Simulation summary

Calculations on a magnesium–phosphorus defect pair (Mg_Si–P_C) in 4H-SiC (4H polytype, charge +1, spin 1, on the quasi-cubic site of C and the quasi-cubic site of Si, about Cs symmetry, nucleus: C with 4 Si at 1.87 to 1.90 Å, 2.85 Å from the atom with the most spin, mean of 2 alike) with r2SCAN on HSE06 geometries (remark: in a test radical the isotropic part was over 25% off the all-electron value) yield an isotropic HFCC for ¹³C of 7.12 MHz and an axial component b of the carbon-13 hyperfine tensor (A∥ = a + 2b) of 2.97 MHz.
Calculations on an N atom (in C8H24N4Ta; bonded to 2 C and Ta; one of 4 alike) of the adsorbed product of the step O-H* + Ta(NMe2)5 → O-Ta(NMe2)4* + HNMe2 on hydroxylated wurtzite ZnO(101̄0), with 3.0 terminal OH, 3.0 bridging OH and 3.0 H₂O per nm² of surface (surface coverage 0.75 nm⁻²) with r2SCAN ΔSCF on r2SCAN+rVV10 geometries (remark: not checked against measurements; the product may have lower forms) yield a core-level N 1s binding-energy shift relative to N bonded to 2 C and Ta in gaseous Ta(NMe2)5, a mean over 5 such atoms of -0.69 eV, an initial-state contribution to the N 1s core-level binding-energy shift relative to N bonded to 2 C and Ta in gaseous Ta(NMe2)5, averaged over 5 such atoms of 0.07 eV and a ΔBE_FS(N 1s) vs. N bonded to 2 C and Ta in gas-phase Ta(N(CH3)2)5, averaged over 5 such atoms of -0.76 eV.
With r2SCAN+rVV10, we obtain for a short-circuited metal-ferroelectric-metal capacitor with (001)-oriented Pca21 Hf₀.₅Zr₀.₅O₂ and RuAl(110) electrodes (8 cation planes thick, ordered alloy, CsCl-type RuAl strained to fit the film, abrupt single-domain model, polarization counted from cubic fluorite, with 1/2 O removed and 1/2 F added for each outermost cation at its top interface, polarized toward the top interface, at the interface that the polarization points toward) (remark: not checked against measurements; the film reconstructed here) a distance between the film's outermost cation plane and the first electrode plane of 2.49 Å, a rumpling of the electrode's first atomic plane of 0.42 Å, a QTAIM charge per unit area on the closer half of the electrode of -2.39 e/nm², a Bader atomic charge averaged over the film's outermost F atoms of -0.81 e, a Bader atomic charge averaged over the film's outermost O atoms of -1.30 e and a signed distance from the film's outermost cation plane to its outermost fluorine atom (outward positive) of -0.12 Å.
Calculations on the removal of one surface atom as GeCl2(g) on Ge(110), with one H on each top Ge atom, after replacing 4.4 H per nm² by Cl (1.36 nm² cell) with rev-vdW-DF2//r2SCAN+rVV10 (remark: not checked against measurements; an upper bound) yield an energy cost of removal at the easiest site found, with any ligands abstracted from the surface of 2.64 eV.
Calculations on [Sn(SO₄)(H₂O)₃] = [Sn(SO₄)(OH)(H₂O)₂]⁻ + H⁺ in aqueous solution (ligand, in any protonation state: sulfate) with r2SCAN-D4/SMD//B3LYP-D4 with 12 explicit outer waters (remark: the same calculation in ωB97M-V/SMD missed its lab check; the method's mean absolute error on like measurements is 2.6 log units) yield a −log Ka at 25 °C of 1.5.
With optB88-vdW//rev-vdW-DF2, we obtain for SiH₃Cl(ads) → SiH₂Cl(ads) + H(ads) on Si-terminated PtSi(011), axes b < a < c, at an Cl precoverage of 6.3 nm⁻² (cell cross-section 1.58 nm^2) (remark: not checked against measurements; the surface itself rearranges) an energy change of the surface reaction, each species adsorbed on its own of 0.03 eV.
Calculations on an O atom (of a hydroxyl; neighbours Ga at 2.10 Å (which has 6 O), In at 2.13 Å (6 O), In at 2.33 Å (5 O); H at 0.980 Å; 0.98 Å from the defect) at interstitial H (charge +1; as a hydroxyl; nearest metals Ga at 2.3 Å, In at 2.4 Å, Ga at 2.5 Å, In at 2.7 Å and Ga at 2.8 Å) in a-InGaO (In:Ga = 1:5) with LAK on r2SCAN geometries (remark: such values missed their lab check; a learned potential made the glass) yield a C_Q(¹⁷O) of 5.21 MHz and an electric-field-gradient (EFG) asymmetry η of 0.87.
With binary-encounter-Bethe (BEB) theory on G0W0 levels//ωB97X-D3(BJ), we obtain for gaseous Si(SiMe3)F2 (name: difluoro(trimethylsilyl)silicon) (remark: this method missed its lab check) a peak total electron-impact ionisation cross-section of 17.7 Å².
With DFT-PBEsol, we obtain for the band of the umbrella of SiH3 bonded to Si (2 modes per cell) at the reacting site after the step Si2H6(g) → SiH3* + SiH3* (at two neighbouring top atoms (bare Si and bare Si)) on otherwise H-passivated (111) surface of Si (supercell cross-section 1.2 nm²) (remark: the product may have lower forms) a harmonic band position averaged over modes with intensities as weights of 814 1/cm.
Calculations on an ordered monolayer of the phosphonic acid C12H27O3P (R-PO(OH)2 → RPO3H* + ½ H2, R = dodecyl) on pristine (111) facet of Pd (4.36 molecules/nm², 2 per cell) with rev-vdW-DF2 (remark: not checked against measurements; r2SCAN+rVV10's magnetism here may be an artefact; without spin, though the layer may be magnetic) yield a monolayer formation energy per molecule from the uncoated substrate and the vapor (negative values favorable) of -1.86 eV and a reaction energy per unit area relative to the uncoated surface and gas-phase molecules (negative = favorable) of -8.1 eV/nm².
Calculations on a tungsten–vacancy defect pair (W_Hf–Va_Hf) in m-HfO₂ (total spin moment of 2 μB in the +2 charge state and 1 μB in the +1 charge state) with DFT-HSE06 (remark: the same atoms are lower as another defect; the pair isn't bound at some charges; the host also self-traps holes; from an extrapolated curve; such barriers missed their lab check, and real ones can be far lower) yield a height of the crossing point above the initial-state minimum in the configuration coordinate diagram, hole capture at q = +1 of 0.06 eV and a hole capture barrier from Marcus theory (initial charge state +1) of 0.07 eV.
With a mean-field microkinetic model on RPBE//rev-vdW-DF2 (worse than guessing on published processes), we obtain for thermal atomic layer deposition of Mo on Mo(110) from Mo(C₆H₆)(CO)₃ and (CH₃)₂NNH₂, with Mo(C₆H₆)(CO)₃ dosed first (doses: 10 Pa for 2 s then 100 Pa for 10 s, with 5 s purges) (remark: this model missed its lab check; the model has no sink for the precursor's carbon, so any that stays limits growth; unlimited, CVD-like growth from an endless supply of gas, with solid C favoured; the precursor alone deposits more if its residues can form a compound; not yet steady) a net growth per cycle (GPC) of Mo at 200 °C of 2.6 atoms/nm².
With r2SCAN+rVV10, we obtain for initially unpassivated rhodium (111) surface with nitrogen adsorbed to an areal density of 4.0 atoms/nm² (0.75 nm^2 surface supercell) (remark: from a provisional projection; its electronic state is in doubt; r2SCAN+rVV10's magnetism here may be an artefact) a mean N-Rh ICOHP (added N bonded to 3 Rh, in an hcp hollow) of -5.02 eV and a mean N-Rh bond order ICOBI (added N bonded to 3 Rh, in an hcp hollow) of 0.77.
With r2SCAN ΔSCF on r2SCAN+rVV10 geometries, we obtain for a C atom (bonded to 3 H and N; C-N 1.47 Å; one of 5 alike) of intact adsorbed Al(NMe2)3 on pristine iridium (111) substrate (surface coverage 0.98 nm⁻²) (remark: its lab check passed, but had no case like this) a C 1s binding energy (referenced to the Fermi level, calibrated to one measured line) of 284.94 eV.
With LC-ωPBE-D3(BJ)/SMD//B3LYP-D4 with no outer waters, we obtain for the aqueous conversion of [Ru(C6H4O2)3]³⁻ (octahedral, doublet, ligand bound by 6 phenolic O) to [Ru(C6H4O2)2(C6H5O2)(OH)]³⁻ (octahedral, doublet, ligand bound by 5 phenolic O, protonated at phenolic O) (balanced by liquid water; ligand, in any protonation state: catecholate) (remark: not checked against measurements) a standard Gibbs energy change at 25 °C of 14.6 kJ/mol.
With ωB97X-D3(BJ), we obtain for gaseous SbH2(NiPr2)⁺ (doublet, cation of: (diisopropylamido)dihydridoantimony) (remark: the ion is at best metastable) an E_ZPE of 5.722 eV.
Calculations on interfacial Y in the Cu(111)/N-TiN(111) coincidence interface (N-terminated TiN) (0.66 nm² of interface per solute atom, surface cell ratio 4:3, relative rotation 30°, residual TiN strain -2.4% / -2.4%) with DFT-r2SCAN (remark: not checked against measurements; an idealized interface, with no sites tried inside the TiN; may depend strongly on the coverage; the two sides sheared, so it depends on the coverage) yield a min E_seg vs. substitutional solute in bulk Cu (E_seg < 0: segregation favored) of -2.36 eV.
With RPBE on rescaled r2SCAN geometries, we obtain for a suspended (0001)-oriented film, 2.94 nm in thickness, of N1 Ta2 (P3̄m1) (18 atomic layers, Ta termination top and bottom, bulk-truncated d12(Ta–N) = 1.26 Å) (remark: this method missed its lab check on elements' work functions) a Φ of 4.74 eV.
Calculations on the second intermediate in the aqueous cleavage of the Si-N bond of Si(OH)2-NH in the ring Si(OH)2NH(SiH2NH) (a cluster model of silicon nitride) by water (helped by H3PO4) (3 further explicit waters, etchant at 1 mol/L, associative path; at this point: adduct) with ωB97M-V/SMD//B3LYP-D4 yield a Wiberg bond index of the Si–N bond to the leaving group of 0.71 and a leaving N atom charge (IAO) of -1.20 e.
Calculations on a fluorine–strontium defect pair (F_O–Sr_La) in hexagonal La₂O₃ (P3̄m1) (charge +1, spin 1/2, on the O site with 6 La at a mean 2.73 Å, about C1 symmetry, nucleus: La with 7 O at 2.31 to 2.83 Å, 2.83 Å from the atom with the most spin) with DFT-HSE06 (remark: a lower, rearranged state exists; the isotropic part lacks core polarization) yield a ¹³⁹La isotropic hyperfine coupling constant of -20.6 MHz and an anisotropic HF constant b of ¹³⁹La (defined by A∥ = a + 2b) of 4.28 MHz.
With DFT-HSE06, we obtain for Ge on Zr's site next to Y on Zr's site in monoclinic ZrO2 (P21/c) (charge 0, spin 1/2, about C1 symmetry, nucleus: Zr with 7 O at 2.02 to 2.36 Å, 2.12 Å from the atom with the most spin) (remark: a lower, rearranged state exists; the isotropic part is numerically unsure by about 3 MHz; the isotropic part lacks core polarization) an A(⁹¹Zr) principal value (smallest in magnitude) of 13.1 MHz, an A(⁹¹Zr) principal value (middle in magnitude) of 15.4 MHz and an A(⁹¹Zr) principal value (largest in magnitude) of 16.2 MHz.
With r2SCAN ΔSCF on r2SCAN+rVV10 geometries, we obtain for a C atom (bonded to H, 2 C and Hf) of intact adsorbed HfCp(NMe2)3 on CoSi₂(111) (bare, Si-Co-Si termination) (surface coverage 0.91 nm⁻²) (remark: not checked against measurements; partly dissociated, with a bond stretched by over 18%) an initial-state part of the C 1s shift (relative to C bonded to H, 2 C and Hf in gaseous HfCp(NMe2)3, after adding the adsorbate-free surface's work function) of 0.81 eV.
With HSE06 on r2SCAN geometries, we obtain for an O atom (bonded to 1 In, 1 Ga and 2 Zn; 3.03 Å from the defect) at an O vacancy holding two H (charge 0; as two H on metals; the missing O was bonded to 2 In and 2 Zn; nearest metals In at 2.2 Å, In at 2.2 Å, Zn at 2.4 Å, Zn at 3.1 Å and Zn at 3.1 Å) in a-InGaZnO (In:Ga:Zn = 2:1:3) (remark: such values missed their lab check; a learned potential made the glass) a C_Q(¹⁷O) of 2.30 MHz.
Calculations on a shorted thin-film capacitor of wurtzite-structured Al₀.₆₇Sc₀.₃₃N(0001) with Ti-terminated TiN(111) as top and bottom electrodes (8 ML (cation planes), minority cation in zigzag chains, rocksalt TiN strained in-plane to the film, sharp interfaces, single domain, interfacial metal layer of the top electrode replaced by Ru, P pointing toward the top interface) with PBEsol on r2SCAN+rVV10 geometries (remark: not checked against measurements; the electrode is strained by up to 5.6%) yield a shift of the top interface's electron barrier from the unmodified interface's of -0.03 eV.
With ωB97M-V/SMD//B3LYP-D4, we obtain for the first saddle point on the reaction path for Si–Ge bond breaking by water with NH₃ assistance in the water-solvated SiGe model cluster Si(GeH₃)₂(OH)-GeH₃ (3 further explicit waters, etchant at 1 mol/L, direct path with no adduct; at this point: Si-O forms, Si-Ge breaks and H transfer) a Wiberg bond index of the Si–Ge bond to the leaving group of 0.69, an IAO atomic charge at the Si centre of 0.85 e, a leaving Ge atom charge (IAO) of -0.05 e and a Wiberg bond index of the forming Si–O bond of 0.40.
With DFT-r2SCAN, we obtain for a Si monovacancy near the SiO₂/Si(001) interface (model 3) (3.4 Å from interface 1 into the Si, bonded to 4 Si atoms) (remark: one site in one model; a nearby site is lower; a lower state of another sort isn't counted; includes a wider rearrangement of the stack; the same calculation in HSE06 missed its lab check) a (0/-1) charge transition level above the Si VBM of 0.60 eV.
Calculations on gaseous SiMe3Cl (name: chlorotrimethylsilane) with binary-encounter-Bethe (BEB) theory on G0W0 levels//ωB97X-D3(BJ) (remark: this method missed its lab check) yield a peak total electron-impact ionisation cross-section of 16.3 Å².
Calculations on a carbon–fluorine defect pair (C_Si–Fᵢ) in low quartz (SiO₂) (total spin moment of 1 μB in the -2 charge state and 0 μB in the -3 charge state) with DD-r2SCAN (remark: it has rearranged away from the named sites; a lower electronic state was found; the pair isn't bound at some charges; an unsure charge correction; such values missed their lab check) yield a reorganization energy in charge state -2, from the optimized geometry of charge state -3 of 4.06 eV and a reorganization energy in charge state -3, from the optimized geometry of charge state -2 of 3.58 eV.
With DFT-PBEsol, we obtain for a single Ti adatom on Ti(0001) under 3% of biaxial tension (remark: not checked against measurements) an Ea for hopping along the fast-diffusion direction of 0.069 eV.
With RPBE ΔSCF on r2SCAN+rVV10 geometries, we obtain for an O atom (in C4H10AlO; bonded to C and Al, and to Cu of the surface) of the adsorbed product of the step AlMe2(OiPr) → AlMe(OiPr)* + Me* on bare Cu(111) (coverage 1.14 per nm²) (remark: its lab check passed, but had no case like this; the product may have lower forms) an O 1s binding energy (referenced to the Fermi level, calibrated to one measured line) of 531.05 eV.
Calculations on an O atom (bonded to 1 In, 1 Ga and 1 Zn; 3.44 Å from the defect) at an O vacancy (charge +2; the missing O was bonded to 1 In, 1 Ga and 1 Zn; nearest metals Zn at 2.2 Å, In at 2.4 Å, Ga at 2.7 Å, Ga at 3.2 Å and Ga at 3.8 Å) in amorphous In-Ga-Zn oxide (In:Ga:Zn = 1:4:1) with LAK on r2SCAN geometries (remark: such values missed their lab check; a learned potential made the glass) yield a C_Q(¹⁷O) of 5.55 MHz.
With DFT-HSE06, we obtain for Li on Ga's site next to Li on Ga's site in beta-Ga2O3 (C2/m) (charge -1, spin 1/2, on the Ga site with 4 O at a mean 1.84 Å and the Ga site with 4 O at a mean 1.84 Å, about C2 symmetry, nucleus: Ga with 6 O at 1.92 to 2.11 Å, 4.46 Å from the atom with the most spin, mean of 2 alike) (remark: the isotropic part lacks core polarization) a gallium-69 hyperfine parameter along the principal axis of weakest coupling of -1.63 MHz, an intermediate-magnitude principal value of the ⁶⁹Ga hyperfine tensor of -2.00 MHz and a largest-magnitude principal value of the ⁶⁹Ga hyperfine tensor of -2.17 MHz.